DFT results

Task: estimate the RPBE//rev-vdW-DF2 result for the reaction N2H4* → NH2NH* + H* on Ru(0001) precovered with 9.8 NH per nm² (1.02 nm² cell) (remark: not checked against measurements; the layer rearranges into a higher form than its reference, and a lower one may exist).
Answer: ΔE_rxn (species adsorbed separately) 0.76 eV

Task: estimate the B3LYP-D4/C-PCM result for the first transition state in the aqueous oxidation of the Si-H bond of Si(GeH3)(SiH3)2-H (a cluster model of SiGe) by HO2⁻ (3 further explicit waters, etchant at 1 mol/L, multistep oxidation; at this point: Si-O forms).
Answer: silicon–hydrogen separation along the bond to the leaving group 1.484 Å, imaginary-mode frequency νi (magnitude) 88 1/cm, incipient Si–O bond length 2.309 Å and angle θ between the incipient bond and the bond to the leaving group (LG) 80 degrees

Task: estimate the ωB97M-V//ωB97X-D3(BJ) result for the gas-phase dissociative electron attachment e⁻ + HfCl4(NMe3) → HfCl4⁻ + NMe3 (remark: not checked against measurements).
Answer: thermochemical threshold at 0 K -0.07 eV

Q: What does transition-state theory on ωB97M-V//r2SCAN+rVV10 give for the reaction O-WF5* + Si2H6 → O-WHF4* + SiH2(SiH3)F (ligand swap with a co-reactant; following O-H* + WF6 → O-WF5* + HF; the grafted W is bonded to one O of the surface) on α-cristobalite SiO2(101) surface with a single-silanol density of 4.9 nm⁻² (lateral cell area of 1.63 nm²) (remark: not checked against measurements)?
A: The log10 k (s⁻¹) for barrier crossing from the adsorbed state, 300 °C is 1.0 and the log10 k (s⁻¹) for barrier crossing from the adsorbed state, 400 °C is 2.5.

Task: estimate the DFT-r2SCAN result for an O atom (bonded to 2 In and 1 Ga; to 2 In, 1 Ga and 1 Zn without the defect; 2.47 Å from the defect) at an O vacancy holding one H (charge -1; as H on metal; the missing O was bonded to 3 In and 1 Ga; nearest metals Ga at 2.0 Å, In at 2.3 Å, In at 2.3 Å, In at 2.8 Å and Zn at 3.5 Å) in a-In–Ga–Zn–O with cation ratio In:Ga:Zn = 3:2:1 (remark: such values missed their lab check; a learned potential made the glass; it may ionize in a larger cell; metals trap two of the electrons, and in HSE06 such forms are almost never as stable as charge +1; includes a lasting rearrangement of the glass).
Answer: electric quadrupole coupling constant C_Q of the O-17 nucleus 5.04 MHz and ηQ 0.62

Q: What does scalar-relativistic Hartree-Fock give for an isolated system of one neutral iron atom and one neutral xenon atom (lowest-lying state found, central collision (b = 0), energy in the centre-of-mass frame) (remark: not checked against measurements)?
A: The distance of closest approach at 1 eV is 2.810 Å, the distance of closest approach at 3 eV is 2.289 Å, the distance of closest approach at 10 eV is 1.811 Å, the distance of closest approach at 30 eV is 1.466 Å, the distance of closest approach at 100 eV is 1.133 Å and the distance of closest approach at 300 eV is 0.878 Å.

Task: estimate the r2SCAN+rVV10 on r2SCAN geometries result for the recoil ejection of Cu from the surface of clean (111)-oriented copper surface (kick along the outward normal to the Cu atom, which has 9 Cu-Cu bonds to the surface and is outermost, 0.66 nm² cell at 0 K) (remark: the same calculation in r2SCAN missed its lab check on differences between elements' cohesive energies).
Answer: ΔE for removal of neutral Cu to infinity (all atoms frozen) 4.95 eV

Task: estimate the r2SCAN + Boltzmann transport with electron-phonon scattering result for silver subfluoride (Ag2F) (remark: this method missed its lab check).
Answer: ρa(295 K), phonon-limited 10.7 micro-ohm cm, electron-phonon resistivity at 295 K along [001] 76.5 micro-ohm cm, resistivity due to phonon scattering at T = 295 K (1/σ_avg, with σ averaged over directions) 15.0 micro-ohm cm and electron mean free path λ at 295 K, from the ρλ product and the phonon-limited resistivity 15.0 nm

Task: estimate the DFT-PBEsol result for C on O's site in a stack of orthorhombic Hf0.5Zr0.5O2 between W(001) electrodes with 6.0 more O per nm² (in the electrode's outer plane at interface 1, at a site bonded to 1 W + 2 Zr, 7.5×10¹³ per cm²) (remark: one site in one model; the defect moves or rebonds away from this site; not checked against measurements).
Answer: ΔEf at the electrode Fermi energy (reference states: graphite, O2 molecule) 3.99 eV

Q: What does ωB97M-V/SMD//B3LYP-D4 give for the aqueous cleavage of the Si-O bond of Si(OSiH3)2(OH)-OSiH3 (a cluster model of SiO2) by HF with acetic acid (3 further explicit waters, etchant at 1 mol/L, its parts already together, associative path) (remark: this method missed its lab check)?
A: The Eel(reactant complex) − Eel(separated reactants) is -49.7 kJ mol⁻¹, the relative electronic energy of TS1 (Si–F formation and H transfer, separated reactants set to zero) is -28.0 kJ mol⁻¹, the first-intermediate (adduct) electronic energy relative to the free reactants is -40.7 kJ mol⁻¹, the ΔE(TS2, H transfer) relative to separated reactants is -30.5 kJ mol⁻¹, the ΔE_elec of INT2 (adduct) vs. separated reactants is -34.3 kJ mol⁻¹ and the TS3 electronic energy (Si-O bond breaks, vs. free reactants) is -37.1 kJ mol⁻¹.

Q: What does rev-vdW-DF2//r2SCAN+rVV10 give for MoO2Cl2 adsorbed on a full inhibitor layer of 1,2-ethanedithiol (bound by ethanedithiol + OH* → C2H5S2* + H2O; 2.7 per nm²), less one molecule per cell, on amorphous Al2O3 with 7.2×10¹⁴ OH/cm² (slab cell with a surface area of 1.11 nm²) (remark: not checked against measurements; one patch of a glass that a learned potential made; the slab has a lower form)?
A: The non-dissociative adsorption energy (negative if bound) is -1.31 eV.

Q: What does LAK + Boltzmann transport with a constant mean free path give for Sc2RuSi2 (C2/m) (r2SCAN-optimized geometry with lattice parameters b < c < a) (remark: not checked against measurements)?
A: The transverse orbital magnetoresistance Δρ/ρ at Bλ = 100 T nm (averaged over three axes) is 1.6 %, the transverse orbital magnetoresistance Δρ/ρ at Bλ = 1000 T nm (averaged over three axes) is 53 %, the longitudinal orbital magnetoresistance Δρ/ρ at Bℓ = 100 T nm, averaged over three axes is 0.87 % and the longitudinal orbital magnetoresistance Δρ/ρ at Bℓ = 1000 T nm, averaged over three axes is 22 %.

Task: estimate the rev-vdW-DF2 result for Al/Ni-terminated NiAl(110) with adsorbed P2 (remark: some starts fell apart, so it may be short-lived).
Answer: Bader charge on the adsorbate (net) -1.40 e, change in work function due to adsorption of one adsorbate per 0.94 nm² 0.09 eV and top harmonic vibrational frequency of the adsorbed species 387 1/cm

Q: What does DFT-PBEsol give for Ba-doped tetragonal (P42/nmc) Hf0.5Zr0.5O2 with Ba on 3.12% of cation sites and compensating vacancies on 1.56% of O sites (in-plane lattice fixed to the polar phase's (001) plane at -3% biaxial strain, most stable orientation of this phase, one Zr16Hf15BaO63 special quasirandom structure) (remark: not checked against measurements; the tetragonal cell is distorted, and is tetragonal only on average)?
A: The mean optical dielectric constant is 5.31.

Q: What does PBE0-D3(BJ)//ωB97X-D3(BJ) give for the gas-phase dissociation C4F10 → n-C4F9 + F (parent molecule: decafluorobutane) (remark: not checked against measurements)?
A: The ΔE_diss(0 K) is 5.10 eV.

Q: What does LAK on r2SCAN geometries give for an O atom (bonded to 1 In and 2 Ga; 2.76 Å from the defect) at interstitial H (charge -1; as H on metal; nearest metals Ga at 1.5 Å, In at 3.0 Å, In at 3.0 Å, Ga at 3.1 Å and Ga at 3.2 Å) in a-InGaO (In:Ga = 1:2) (remark: such values missed their lab check; a learned potential made the glass; usually not the lowest form at this charge)?
A: The electric quadrupole coupling constant C_Q of the O-17 nucleus is 4.27 MHz.

Task: estimate the r2SCAN-D4//ωB97X-D3(BJ) result for the gas-phase dissociative ionization e⁻ + In(vinyl) → In⁺ + C2H3 + 2 e⁻ (remark: not checked against measurements).
Answer: thermochemical threshold at 0 K 8.29 eV

Q: What does r2SCAN+rVV10 give for individual Ag atom on free-standing graphene with a pore-6 defect (six atoms of one ring removed), its 6 edge atoms each decorated with a single H (adsorption configuration, supercell of 72 atoms excluding the adatom)?
A: The work function Φ from the vacuum level on the atom's side is 4.16 eV.

Task: estimate the r2SCAN on r2SCAN+rVV10 geometries result for a free-standing (-111) film of 5 cation layers cut from monoclinic (P21/c) ZrO2 (with 3 NH3 taken up on each face per 44 Å² cell) (remark: not checked against measurements).
Answer: E_surf (mean of both faces, relative to the crystal and free NH3 at 0 K) 0.24 J/m^2, energy measured from the monoclinic (P21/c) bulk and a reservoir of free NH3 at 0 K 65.8 meV per cation and E_ads per NH3 on the clean slab (negative if exothermic) -0.833 eV

Task: estimate the DFT-PBEsol result for an anatase-type TiO2–SnO2 superlattice with (001) stacking (P-4m2 phase, stress-free 3/1 cation-layer sequence, a ≤ b along the ideal anatase cell axes) (remark: the same calculation in r2SCAN+rVV10 missed its lab check).
Answer: soft phonon frequency for polarization along a 101 1/cm, soft TO mode frequency for E ∥ b 101 1/cm, soft phonon frequency for polarization along c 337 1/cm, proportion of the ionic dielectric response along a arising from the soft phonon 0.31, soft-mode share of the b-axis lattice permittivity 0.31 and Δε_soft/ε_ion along c 0.32

Task: estimate the PBEsol ΔSCF on HSE06 geometries result for a C atom (bonded to 1 C at 1.60 Å and 3 Si at 1.88 to 1.92 Å; 1.2 Å from the defect's centre; 1.3 Å into the 4H-SiC from the interface at the Si face (0001) of 4H-SiC) at a regular C-C bond with added H (charge -1; 0.5 Å into the 4H-SiC from the interface at the Si face (0001) of 4H-SiC) in a stack of model 4 of the polar SiO2/4H-SiC interfaces (remark: atoms' shifts narrowly missed their lab check; one small model of the interface; the named bond stays whole, and another breaks).
Answer: C 1s binding energy shift with respect to the average in the interior of defect-free 4H-SiC 0.08 eV, initial-state C 1s CLS vs. the mean line of the defect-free 4H-SiC interior -0.13 eV and final-state (FS) part of the carbon 1s photoemission line shift from the interior average of the 4H-SiC in the absence of the defect 0.21 eV

Task: estimate the scalar-relativistic MP2 result for an isolated pair of neutral Zr and Au atoms (lowest electronic state found, relative to the separate atoms) (remark: not checked against measurements).
Answer: energy relative to the separated atoms at R = 0.35 Å 10637.6 eV, energy relative to the separated atoms at R = 0.8 Å 684.2 eV, energy relative to the separated atoms at R = 0.9 Å 412.1 eV, energy relative to the separated atoms at R = 1 Å 252.7 eV, energy relative to the separated atoms at R = 1.1 Å 157.4 eV and energy relative to the separated atoms at R = 1.2 Å 99.30 eV

Q: What does PBEsol ΔSCF on r2SCAN+rVV10 geometries give for an S atom (in C2H5S; bonded to C, and to Zn of the surface; accepting an H bond from O) of reacted EtSH (split into C2H5S (on Zn) and H (on O)) on hydroxylated (0001) surface of wurtzite ZnO with 5.6 bridging OH groups per nm² (surface concentration Γ = 0.92 nm⁻²) (remark: its lab check passed, but had no case like this; the slab has an unscreened polarization field; the slab's own field lowers the top's lines by roughly 0.2 eV against the substrate's; other products may be lower)?
A: The S 2p3/2 XPS binding energy referred to the vacuum level of the surface before adsorption and calibrated to a single measured peak is 165.15 eV.

Task: estimate the RPBE//rev-vdW-DF2 result for the reaction 3 MoO2Cl2(g) + SiCl4(g) + 11 H2(g) → Mo3Si(s) + 10 HCl(g) + 6 H2O(g) (remark: this method missed its lab check, putting depositions too far uphill).
Answer: reaction energy from total electronic energies 3.74 eV, Gibbs reaction energy at 200 °C, all gases at 1 bar each 3.61 eV, Gibbs reaction energy at 300 °C, all gases at 1 bar each 3.36 eV and Gibbs reaction energy at 400 °C, all gases at 1 bar each 3.12 eV